Calculated properties

KBaBiTeO$_6$ in R3 by DD-r²SCANH with spin-orbit coupling => computed band gap 2.95 eV
Cd$_3$ZnSn$_4$As$_8$ in P-4 by HSE06 => computed band gap 0.22 eV
Cs$_4$MgBi$_2$ in P2$_1$/c by r²SCAN => computed band gap 0.85 eV
Tl$_4$BaSe$_7$ in P4/mbm by HSE06 => computed band gap 1.14 eV
KGa$_3$Al$_2$SnP$_6$ in P3m1 by HSE06 => computed band gap 1.25 eV
BC2N in R3m by HSE06 => computed band gap 5.01 eV; vs observed: BC2N (phase not stated): band gap 2.1 eV (indirect, high-resolution EELS)
BeZnGe$_2$As$_4$ in I-42m by r²SCAN => computed band gap 0.09 eV
Pb$_2$HfTiO$_6$ in R3m by HSE06 => computed band gap 3.90 eV
BaC$_2$O$_5$ in C2/c by HSE06 => computed band gap 6.80 eV
Si(CN$_2$)$_2$ in P-4n2 by rev-vdW-DF2 => computed band gap 4.14 eV
NbGa$_2$Al in I4/mmm by r²SCAN => computed band gap 0.00 eV
CaMgP8 in C2221 by r²SCAN+rVV10 => computed band gap 1.40 eV
Cu3Ge2Sb in P63/mmc by r²SCAN => computed band gap 0.00 eV
HfZrO4 in Pmma by HSE06 => computed band gap 5.69 eV
Sc$_5$Ta$_2$B$_{12}$ in R-3m by r²SCAN => computed band gap 0.00 eV
LaDyTi2O5S2 in I4mm by HSE06 (remark: 4f levels left out) => computed band gap 1.87 eV
PtSnO$_4$ in I4$_1$md by HSE06 => computed band gap 2.62 eV
La$_3$SbO$_3$ in Pnma by HSE06 => computed band gap 1.16 eV
Ba$_2$InTaO$_6$ in Fm-3m by HSE06 => computed band gap 5.95 eV
Li3Mg4Al3 in P63/mmc by r²SCAN => computed band gap 0.00 eV
Ba$_2$GeP$_2$N$_6$ in C222$_1$ by HSE06 => computed band gap 4.53 eV
Y$_2$MnCo$_3$ in R-3m by r²SCAN => computed band gap 0.00 eV
NaLiBeF$_4$ in I-4 by r²SCAN => computed band gap 8.36 eV
MgNiMnF$_6$ in P-42$_1$m by r²SCAN+U => computed band gap 3.68 eV